First-principles data

Formula	Space group	System	Theory	Remark	Result
aqueous-phase scission of the tin–oxygen bond in Sn(OH)3-OSn(OH)3 (a molecular model for SnO2) by H3PO4	-	explicit solvation by 3 further H2O, 1 mol dm⁻³ etchant, mechanism in which the metal first coordinates the new ligand	PBE0-D3(BJ)/SMD//B3LYP-D4	this method missed its lab check; the change with temperature is unreliable; rough, as its top isn't a saddle; the metal has fewer neighbors than in many solids, so may react far more easily than its film; the metal may hold too few waters; ωB97M-V's barriers on metals are below measured ones; forms with a further bridge, which can be much lower, were left out	base-10 logarithm of the per-bond Eyring rate in s⁻¹ at 80 °C and an etchant concentration of 1 mol L⁻¹ 7.4; base-10 logarithm of the per-bond Eyring rate in s⁻¹ at 160 °C and an etchant concentration of 1 mol L⁻¹ 8.3
amorphous InGaZnO4 of low density (5.24 g/cm³)	-	Zn atom (bonded to 4 O; 3.59 Å from the defect) at interstitial H (charge -1; as H on metal; nearest metals Zn at 1.6 Å, Zn at 1.7 Å, Ga at 2.7 Å, Zn at 3.1 Å and In at 3.1 Å)	DFT (r2SCAN)	such values missed their lab check; a learned potential made the glass; usually not the lowest form at this charge	zinc-67 quadrupolar coupling C_Q 18.1 MHz; quadrupole asymmetry parameter η 0.35
CuAl2	I4/mcm	free-standing 1.84 nm thick (110) film, 17 atomic layers, both faces Al-terminated and cut 1.35 Å above the next Al layer, with 4.9 F atoms/nm² adsorbed in an ordered layer on the top face, 300 K, current along [1-1-1]	RPBE on rescaled r2SCAN geometries	not checked against measurements	ballistic-limit G/W 15.3 G₀/nm; Sharvin conductance per unit cross section GSh/A 0.634 ×10¹⁵ S/m²; per-area ballistic conductance ratio (G/A)/(G/A)_bulk 0.653; relative conductivity σ/σ_bulk (constant-τ approximation, same τ for both) 0.451; G_bal/G_bal,clean along the same crystal direction 0.787
amorphous In-Zn oxide (In:Zn = 1:1)	-	In atom (neighbours O at 2.05, 2.07, 2.09 and 2.10 Å; nearest metal Zn at 3.12 Å; 2.29 Å from the defect) at an O vacancy (charge +2; the missing O was bonded to 2 In and 2 Zn; nearest metals Zn at 2.1 Å, In at 2.3 Å, In at 2.5 Å, Zn at 3.0 Å and Zn at 3.1 Å)	LAK on r2SCAN geometries	such values missed their lab check, which had only other elements; a learned potential made the glass	¹¹⁵In quadrupolar coupling constant C_Q 236 MHz; quadrupole asymmetry parameter η 0.60
adsorbate-free TiN(100) paired with non-crystalline SiO2 bearing 4.1 OH per square nanometre	-	initial uptake of (1-ethyl-1,4-cyclohexadiene)(ethylbenzene)ruthenium after the inhibitor acetic acid (100 Pa; a layer with a one-molecule gap in each cell wherever it stays), at 10 Pa precursor	transition-state theory on optB88-vdW//r2SCAN+rVV10 (no better than guessing on published processes)	r2SCAN+rVV10 missed its lab check on sticking probabilities; first steps on ideal surfaces, not a film's selectivity; one patch of a glass that a learned potential made; the limits are for a further step that takes 1 s or no time; the reference surface relaxed to a lower form; the slab has a lower form; this approach missed its lab check on selectivity; uptake on SiO2 is rough; uptake on TiN(100) is rough	lower-bound estimate of the decadic logarithm of the uptake-rate ratio of TiN(100) to SiO2 at 150 °C -14.7; upper limit of lg(R_TiN(100)/R_SiO2) at T = 150 °C -10.0
cubic Al	Fm-3m	lithium substitutional (Li_{Al})	RPBE + defect scattering theory	-	residual resistivity increase per at.% of defects, dilute limit 0.820 μΩ cm per at.%
CH3C(CH)O/Co(0001)	-	-	rev-vdW-DF2	-	net Bader charge of the adsorbate -0.88 e; work function change upon adsorption at one adsorbate per 0.85 nm² -0.68 eV; wavenumber of the stiffest harmonic adsorbate mode 3041 cm⁻¹
the reaction HCHO* → HCO* + H* on Mo(321)	-	-	rev-vdW-DF2	this method missed its lab check	activation energy from the adsorbed reactant 0.49 eV; ETS − E(gas-phase reactant) -2.03 eV
Si	-	carbon at an interstitial site (C_{i}), charge state q = 0	hybrid DFT (HSE06)	rough, as its electronic state depends on the k-points	nearest-neighbor C–Si distance 1.73 Å; 2nd to 3rd shortest C–Si interatomic distance 1.81 Å
orthorhombic LuSi	Cmcm	interstitial lutetium (Lu_{i})	DFT (PBEsol)	the same calculation in r2SCAN missed its lab check on diffusion in compounds; its lowest form is Lu on Si's site plus Si interstitial	migration energy along the c axis 1.18 eV; activation enthalpy for diffusion parallel to c, ΔHf + ΔHm, at stoichiometry and 300 °C 7.56 eV; activation energy for c-axis migration, measured from the lowest-lying metastable configuration on the path 1.13 eV
solid Cd2(S2CNEt2)4	-	molecular crystal, space group P21/c, Z = 2 in the primitive cell	rev-vdW-DF2	this method missed its lab check on differences between like compounds; melting and decomposition are ignored; this method overstates metal-organics' vapor pressures, on average over tenfold; this functional's sublimation energies depend on the pseudopotentials	log10(p_vap/Pa) at 25 °C -10.5; log10(p_vap/Pa) at 200 °C 0.2; log10(p_vap/Pa) at 250 °C 1.9; log10(p_vap/Pa) at 300 °C 3.3; T_subl at p_sat = 1 Torr 532 K
Ge	-	tin substitutional neighboring a boron substitutional (Sn_{Ge}–B_{Ge}), at the measured lattice, charge -1, C3v symmetry, atom: the defect's B, with 3 Ge and 1 Sn as neighbours	DFT (r2SCAN)	-	largest wavenumber from the one-atom partial Hessian (rest of the lattice frozen) 534 cm⁻¹; second-highest vibrational wavenumber from the single-atom partial Hessian (all other atoms frozen) 533 cm⁻¹; ν̃_E (softest axis, all other atoms fixed) 525 cm⁻¹
amorphous indium gallium zinc oxide with an atomic ratio of In:Ga:Zn = 5:1:3	-	O atom (bonded to 3 In; 2.92 Å from the defect) at an O vacancy holding one H (charge -1; as H on metal; the missing O was bonded to 3 In and 1 Zn; nearest metals In at 1.7 Å, Zn at 2.1 Å, In at 2.5 Å, In at 2.6 Å and In at 3.4 Å)	DFT (r2SCAN)	not checked against measurements; a learned potential made the glass; it may ionize in a larger cell; metals trap two of the electrons, and in HSE06 such forms are almost never as stable as charge +1; without the cell's charged background, about 0.2 eV higher per unit of positive charge; with the core hole its sign may differ	O 1s BE shift (initial state only) vs. mean O BE of the defect-free film -0.50 eV; initial-state O 1s core-level binding energy shift relative to the same atom in the defect-free structure -0.24 eV
bare Ru(0001)	-	reaction Ru(tmm)(CO)3 → C7H5O3Ru* + H* (by C-H scission; Ru(tmm)(CO)3 = tricarbonyl(trimethylenemethane)ruthenium) at a full inhibitor layer of CF3COOH (bound by CF3COOH → C2O2F3* + ½ H2; 6.3 per nm²), less one molecule per cell,, 1.57 nm² cell, gas at 10 Pa	transition-state theory on rev-vdW-DF2//r2SCAN+rVV10	not checked against measurements; from a constrained structure, not a true saddle; the inhibitors move aside, over an unknown barrier; the top may be a constrained point on the way into the layer; with estimated vibrations	Arrhenius activation energy Ea with the adsorbed state as initial state, T = 250 °C 2.54 eV; log10 of the surface reaction rate constant relative to the adsorbed state, k in s⁻¹, T = 250 °C -12.5; log10 of the rate constant of the reverse reaction in s⁻¹ at 250 °C -4.1; log10 of the reaction probability at 250 °C -28.6
a-Al2O3 (7.2 OH/nm²)	-	reaction O-H* + MoCp2H2 → O-MoH2(C5H5)* + CpH (MoCp2H2 = bis(cyclopentadienyl)dihydridomolybdenum), lateral cell area 1.11 nm², under 10 Pa of gas	transition-state theory on ωB97M-V//r2SCAN+rVV10	r2SCAN+rVV10 missed its lab check on sticking probabilities; one patch of a glass that a learned potential made; the slab has a lower form	Arrhenius activation energy Ea with the adsorbed state as initial state, T = 250 °C 2.03 eV; log10 of the surface reaction rate constant relative to the adsorbed state, k in s⁻¹, T = 250 °C -6.9; log10 of the rate constant of the reverse reaction in s⁻¹ at 250 °C 7.0; log10 of the reaction probability at 250 °C -13.6
EtOH adsorbed on dried amorphous SiO2, with strained, exposed Si and 1.4 free OH per nm²	-	coverage 0.69 per nm², intact	r2SCAN+rVV10	this method missed its lab check; one small patch, and a learned potential made the glass; the surface is metastable, as it has a lower form	ΔE_ads (negative means binding) -1.47 eV
O in the Σ = 5 (210) symmetric tilt boundary of fcc Ir, tilt axis [001]	-	1.21 solutes per nm² of boundary	DFT (PBEsol)	the same calculation in r2SCAN missed its lab check	most negative segregation energy among the sites, from the most stable site in bulk Ir (negative = attractive) -1.55 eV
In-Ga-O in the amorphous phase (In:Ga at. ratio 1:1)	-	O atom (bonded to 1 In and 2 Ga at 1.87 to 2.29 Å), no defects, quench #3	HSE06 on r2SCAN geometries	such values missed their lab check; a learned potential made the glass	¹⁷O C_Q 5.67 MHz
scission of AlFI* into AlF* and I* on γ-TiAl(110) terminated by Al	-	-	rev-vdW-DF2	this method missed its lab check	activation energy from the adsorbed reactant 0.28 eV
ferroelectric Pca2_1 Hf0.5Zr0.5O2(111) film sandwiched between Ru(0001) electrodes under short-circuit conditions	-	6 cation planes thick, ordered alloy, hcp Ru strained to fit the film, abrupt single-domain model, polarization counted from cubic fluorite, with 1/2 O added and 1/2 H added for each outermost cation at its top interface, polarized toward the top interface	LDA on r2SCAN+rVV10 geometries	the same calculation in HSE06 missed its lab check; the film became distorted at an interface	Schottky barrier for electrons ΦBn (P away from the contact) 1.66 eV; electron injection barrier at the electrode to which the polarization points 2.22 eV; hole barrier height for polarization directed away from the interface 2.37 eV; hole injection barrier at the electrode to which the polarization points 1.81 eV
Hf0.5Zr0.5O2:Ge (Pca2₁, Ge on 6.25% of cation sites)	-	coherently strained (111) film, +2% biaxial, disorder represented by one Hf15Zr15Ge2O64 quasirandom cell, single ferroelectric domain, 1-axis long, 3-axis parallel to the fluorite-referenced polarization	r2SCAN+rVV10	not checked against measurements	second-order elastic constant C11 222 GPa; second-order elastic constant C22 362 GPa; second-order elastic constant C33 362 GPa; second-order elastic constant C23 117 GPa; second-order elastic constant C13 48 GPa; second-order elastic constant C12 82 GPa
amorphous In-Ga-Zn oxide (In:Ga:Zn = 2:3:1)	-	O atom (bonded to 1 In, 1 Ga and 1 Zn; 3.35 Å from the defect) at an O vacancy holding two H (charge 0; as two H on metals; the missing O was bonded to 1 In and 2 Ga; nearest metals Ga at 1.8 Å, In at 2.1 Å, Ga at 2.5 Å, Zn at 3.3 Å and Ga at 3.4 Å)	HSE06 on r2SCAN geometries	such values missed their lab check; a learned potential made the glass	¹⁷O C_Q 5.54 MHz
baddeleyite (ZrO2)	-	interstitial zirconium (Zr_{i}), charge -1, spin 1/2, about C1 symmetry, nucleus: O with 4 Zr at 2.14 to 2.26 Å, 2.15 Å from the atom with the most spin	hybrid DFT (HSE06)	-	isotropic hyperfine interaction with the oxygen-17 nucleus -5.55 MHz; anisotropic ¹⁷O hyperfine coupling constant b (A∥ = a + 2b) -2.35 MHz; local spin population from Voronoi analysis 0.017 electrons; s-orbital spin population in the atom's PAW sphere 0.001 electrons; atomic p spin population ρp (PAW sphere) 0.006 electrons
H3PO4-assisted hydrolysis of the Si–N bond in the silicon oxynitride cluster model Si(OSiH3)3-NHSiH3 in aqueous solution	-	associative pathway, 3 additional explicit waters, etchant concentration 1 mol/L	r2SCAN-D4/SMD//B3LYP-D4	this method missed its lab check	ΔG of the product complex vs. separated reactants (25 °C) -27.6 kJ/mol
amorphous indium gallium zinc oxide with an atomic ratio of In:Ga:Zn = 3:1:1	-	O atom (bonded to 1 In, 1 Ga and 1 Zn; 3.13 Å from the defect) at interstitial H (charge -1; as H on metal; nearest metals Zn at 1.7 Å, In at 1.9 Å, In at 3.0 Å, In at 3.3 Å and Ga at 3.4 Å)	HSE06 on r2SCAN geometries	such values missed their lab check; a learned potential made the glass; usually not the lowest form at this charge	¹⁷O C_Q -3.38 MHz
F_O point defect in a-HfO2 sandwiched by Ru(0001) contacts	-	distance to the outermost electrode plane 9.1 Å, interface 1, in am-HfO2, coordination 3 Hf, sheet density 10.5×10¹³ cm⁻²	DFT (r2SCAN)	one site in one model; includes a wider rearrangement of the stack; not checked against measurements	formation energy with EF at the electrode Fermi level, relative to F2 and O2 molecules -1.31 eV
amorphous In-Ga-Zn oxide (In:Ga:Zn = 1:3:6)	-	O atom (bonded to 2 In and 1 Zn; 2.99 Å from the defect) at an O vacancy holding two H (charge 0; as two H on metals; the missing O was bonded to 1 Ga and 3 Zn; nearest metals Zn at 2.0 Å, Zn at 2.1 Å, Ga at 2.6 Å, Zn at 2.8 Å and Zn at 3.3 Å)	HSE06 on r2SCAN geometries	such values missed their lab check; a learned potential made the glass	¹⁷O C_Q 5.52 MHz
bare, unpassivated (100) TiN	-	C atom (bonded to 3 H and C) of intact adsorbed SiMe3(OEt), adsorbate coverage of 0.86 per nm²	r2SCAN on r2SCAN+rVV10 geometries	the hole is probably overscreened in this small cell	net Bader charge of the core-ionized carbon atom, core-hole charge included -1.18 e; screening electrons gained by the adsorbate with the core hole (Bader count, which overstates charge transfer) 0.62
aqueous-phase HF2⁻-induced Zn–O cleavage of Zn(OH)(H2O)2–OSn(OH)3 (a cluster representing an oxide of In, Ga, Zn or Sn, such as IGZO or ITO)	-	explicit solvation by 3 further H2O, 1 mol dm⁻³ etchant, mechanism in which the metal first coordinates the new ligand	ωB97M-V/SMD//B3LYP-D4	this method missed its lab check; the metal has fewer neighbors than in many solids, so may react far more easily than its film; the metal may hold too few waters; ωB97M-V's barriers on metals are below measured ones; forms with a further bridge, which can be much lower, were left out	gas-phase electronic contribution to the activation free energy at 25 °C 41.5 kJ/mol; continuum solvation contribution to ΔG‡ at 25 °C -17.8 kJ/mol; zero-point energy contribution to the Gibbs free energy of activation at 25 °C 3.3 kJ/mol; thermal enthalpy contribution to the Gibbs free energy of activation at 25 °C -3.5 kJ/mol; ΔG‡ − ΔH‡ at 25 °C (entropic term, −TΔS‡) 10.3 kJ/mol
neutral complex [Zn(C2H3O2)2(H2O)4] in water	-	octahedral, singlet, ligand bound by 2 carboxyl O; ligand, in any protonation state: acetate	B3LYP-D4/C-PCM with no outer waters	-	highest harmonic frequency 3832 cm⁻¹
InP	-	niobium dopant on an indium site (Nb_{In}), [defect] = 1×10²⁰ cm⁻³, q = +2, ignoring scattering from mobile carriers	HSE06 (partly with r2SCAN force constants) + T-matrix and Boltzmann transport	the same calculation in r2SCAN missed its lab check on dopants that give free carriers; from a small supercell, whose images affect the defect strongly	average phonon-defect scattering rate at 0.5 THz due to the mass difference only 0.0017 ns⁻¹; average phonon-defect scattering rate at 1 THz due to the mass difference only 0.035 ns⁻¹; average phonon-defect scattering rate at 1.5 THz due to the mass difference only 0.32 ns⁻¹; average phonon-defect scattering rate at 2 THz due to the mass difference only 2.6 ns⁻¹; average phonon-defect scattering rate at 3 THz due to the mass difference only 8.3 ns⁻¹
m-HfO2	-	lithium dopant on a hafnium site (Li_{Hf}), N↑ − N↓ equivalent to 0 μB at q = -1 and 1 μB at q = -2, higher-lying local minimum at q = -2	DD-r2SCAN	one charge is never the lowest (negative U); from an extrapolated curve; such values missed their lab check	lattice relaxation energy in charge state -1, starting from the relaxed structure of charge state -2 3.00 eV